First-principles data

Task: estimate the hybrid DFT (HSE06) result for Ti4Nb4Ta4CoCu3 (P-43m) (remark: doubtful: the cells may be in different spin or electronic states, so their differences needn't come from the stated change).
Answer: formation energy per atom 0.2 eV/atom